DFT results

Q: What does PBEsol+D3(BJ) give for AgLi₂S₄Sb (No. 121)?
A: The ΔEf is -0.67 eV atom⁻¹.